At the r2SCAN on r2SCAN+rVV10 geometries level, a C atom (in C4F4; bonded to 2 C, and to 3 Mo of the surface) of reacted hexafluorobutadiene (split into C4F4 (on Mo) and 2 × F (on Mo)) on adsorbate-free Mo(110) (coverage 0.89 per nm²) (remark: other products may be lower) shows a ground-state Bader charge of C of -0.40 e, a Bader atomic charge q(C) in the core-hole final state, hole charge counted of -1.27 e and a ΔN_Bader of the adsorbate (core-hole state minus ground state, overestimates charge transfer) of 0.92.
At the transition-state theory on HSE06-D3(BJ)//r2SCAN+rVV10 level, tricarbonyl(trimethylenemethane)ruthenium adsorbed on a full inhibitor layer of 3-hexyne (bound by hexyne + H* → C6H11*; 2.5 per nm²) on amorphous HfO2 with 6.7 OH per 100 Å² of surface (1.19 nm² cell) (remark: not checked against measurements; one patch of a glass that a learned potential made; with estimated vibrations) shows an Arrhenius desorption activation energy of the intact molecule at 250 °C of 0.49 eV, a log10 of the rate coefficient for molecular desorption in s⁻¹ at 150 °C of 11.7 and a log10 of the rate coefficient for molecular desorption in s⁻¹ at 250 °C of 12.9.
At the LC-ωPBE-D3(BJ)/SMD//B3LYP-D4 level, the breaking of the In-N bond in a cluster model of InN, In(OH)2(H2O)-NHIn(OH)2(H2O), by HF with H3O⁺ participation in the aqueous phase (3 further explicit waters, etchant at 1 mol/L, its parts already together, a path on which the metal first binds the new group) (remark: this method missed its lab check; the change with temperature is unreliable; the metal has fewer neighbors than in many solids, so may react far more easily than its film; the metal may hold too few waters; ωB97M-V's barriers on metals are below measured ones; forms with a further bridge, which can be much lower, were left out) shows a log10(k_Eyring/s⁻¹) per bond at 80 °C with 1 mol/L pre-associated etchant of 2.5.
At the transition-state theory on rev-vdW-DF2//r2SCAN+rVV10 level, the reaction O-H* + Hf(NO3)4 → O-Hf(NO3)3* + HNO3 on amorphous Al2O3 with 7.2 OH per nm² (1.11 nm² cell, gas at 10 Pa) (remark: this method missed its lab check on sticking probabilities; one patch of a glass that a learned potential made; other bonds change too; the slab has a lower form) shows a log10 of the reverse rate constant in s⁻¹ at 250 °C of 10.6 and a log10 of the reaction probability per impingement at T = 250 °C of 0.0.
According to RPBE//rev-vdW-DF2, CCHCHCC(ads) → CHCC(ads) + CHC(ads) on Ru(10-15) has an intrinsic activation energy of the surface step, from the adsorbed reactant of 1.05 eV.
At the HSE06 on r2SCAN geometries level, a Zn atom (neighbours O at 1.88, 1.94, 1.97 and 2.01 Å; nearest metal Ga at 2.98 Å; 5.96 Å from the defect) at an O vacancy holding one H (charge 0; as H on metal; the missing O was bonded to 4 Zn; nearest metals Zn at 1.7 Å, Zn at 2.0 Å, Zn at 2.3 Å, Zn at 2.7 Å and Zn at 3.2 Å) in amorphous Ga-Zn-O with Ga:Zn = 1:2 (remark: not checked against measurements; a learned potential made the glass; it may ionize in a larger cell; the isotropic part lacks core polarization; this form is never the stable one in HSE06) shows a contact hyperfine coupling to the Zn-67 nucleus of 14.0 MHz, a ⁶⁷Zn HFC tensor principal value of least magnitude of 13.0 MHz, a principal ⁶⁷Zn hyperfine coupling constant of intermediate magnitude of 13.3 MHz and a largest-magnitude principal value of the ⁶⁷Zn hyperfine tensor of 15.8 MHz.
According to RPBE-D3//r2SCAN+rVV10, CO on H-terminated Si(111), all top-layer Si dangling bonds capped by H (coverage 0.87 per nm², intact) (remark: not checked against measurements) has an adsorption energy E_ads (negative = exothermic) of -0.10 eV.
At the r2SCAN+rVV10//rev-vdW-DF2 level, cyclo[CH2CH2CH2CHCH]* → cyclo[CH2CH2CHCHCH]* + H* on the Al-terminated (110) surface of Al3Ti (remark: the same calculation in rev-vdW-DF2 missed its lab check) shows an intrinsic activation energy of the surface step, from the adsorbed reactant of 1.14 eV and an apparent activation energy relative to the gas-phase reactant of 0.58 eV.
At the LDA level, rutile TiO2 with 2 Al_Ti and 1 V_O per 8-f.u. cell (lowest arrangement found, (001) film clamped to the lattice of RuO2, space group Cm, the ideal rutile cell's axes a ≤ b) (remark: not checked against measurements; undoped rutile TiO2 comes out much too soft; includes local shifts around the defects) shows an average polar displacement of Ti along a of 0.027 Å, an average Ti polar off-centering along b of 0.027 Å, an average polar displacement of Ti along c of 0.043 Å and a formal-charge ionic polarization of 10.5 μC/cm2.
At the HSE06 on r2SCAN geometries level, an O atom (bonded to 2 Ga and 2 Zn; 2.84 Å from the defect) at an O vacancy (charge 0; the missing O was bonded to 1 In, 1 Ga and 1 Zn; nearest metals In at 1.7 Å, Ga at 1.7 Å, Zn at 2.4 Å, Ga at 3.0 Å and Zn at 3.7 Å) in a-InGaZnO4 at a low density of 4.75 g/cm³ (remark: such values missed their lab check; a learned potential made the glass) shows a ¹⁷O quadrupole coupling C_Q (eQV_zz/h) of 3.04 MHz.
At the LDA level, a 4-layer stack of H-MoTe2 in AbA BcB AbA BaB stacking (sites lettered from the bottom, anions in capitals) (remark: not checked against measurements) shows a lattice constant (fixed at the monolayer value) of 3.465 Å, an electrostatic potential step Δφ across the slab (vacuum above minus below) of -1.1 mV and an out-of-plane 2D polarisation (positive upwards) of -0.010 pC/m.
At the HSE06 level, the H-O pair (H(i)–O(N)) in sinoite (Si2N2O) (charge +1, spin 1/2, about C1 symmetry, nucleus: H with 2 O at 2.34 to 2.42 Å and 2 N at 2.52 to 2.53 Å, part of the defect and with the most spin) (remark: this charge is never the stable one) shows a smallest-magnitude principal value of the ¹H hyperfine tensor of 1416 MHz, a ¹H principal hyperfine coupling constant (intermediate in magnitude) of 1418 MHz and a largest-magnitude eigenvalue of A(¹H) of 1421 MHz.
At the r2SCAN+rVV10 level, polar Pca2₁ ZrO2 with cation-site fractions of 12.5% Sc and 12.5% Ta (stress-free, one quasi-random Zr24Sc4Ta4O64 cell, uniform polarization reversal with the polar and spacer layers swapping roles) (remark: not checked against measurements) shows a relative energy of the reversed state (initial state = 0, dopants not redistributed) of 2.1 meV per formula unit and a ferroelectric polarization Ps along c, half of the total reversal 2P_s of 54.1 μC/cm2.
At the PBE0-D3(BJ)//ωB97X-D3(BJ) level, the gas-phase dissociative ionization e⁻ + Ta(O)Me3 → TaMe3⁺ + O + 2 e⁻ (remark: not checked against measurements) shows a 0 K thermochemical threshold energy of 14.58 eV.
At the PBEsol + Boltzmann transport level, Al-terminated θ-CuAl2(110) roughened by a compact island of about half a monolayer of its own atoms (cut with its top layer 1.35 Å above the next (Al) layer, termination variant 1, 163 Å² surface cell) (remark: the same calculation in r2SCAN missed its lab check on pure metals) shows a diffuse scattering fraction 1 - p (0 for specular scattering) of 0.849, a dρ/d(1/t) per surface in the thick-film limit, averaged over transport directions of 10.61 μΩ cm nm, a thickness-normalised excess resistivity Δρ·d for one surface of a thick film, current in the [001] direction of 10.44 μΩ cm nm and a thickness-normalised excess resistivity Δρ·d for one surface of a thick film, current in the [1-10] direction of 10.75 μΩ cm nm.
According to r2SCAN, interstitial oxygen near the interface between amorphous SiO2 and the underlying amorphous InGaZnO4 (2.9 Å into the amorphous InGaZnO4 from interface 2, bonded to 2 O + 1 Zn at charge +2, bonded to 1 In + 1 Si + 2 Zn at charge -2, Fermi level at the VBM of amorphous InGaZnO4, against O2 molecules) (remark: one site in one model; not checked against measurements) has an E^f (q = +2) of 0.62 eV and an E^f (q = 0) of 0.66 eV.